{"compound": "4H-SiC", "space_group": "P63mc", "system": "F on C's site next to a vacancy of Si, 4H polytype, charge 0, spin 1/2, on the hexagonal site of C and the quasi-cubic site of Si, about C1 symmetry, nucleus: C with 3 Si at 1.83 Å, with the most spin", "method": "r2SCAN on HSE06 geometries", "remark": "in a test radical the isotropic part was over 25% off the all-electron value", "¹³C Fermi contact term a [MHz]": 147, "dipolar ¹³C hyperfine coupling constant T (A∥ = a_iso + 2T) [MHz]": 53.8}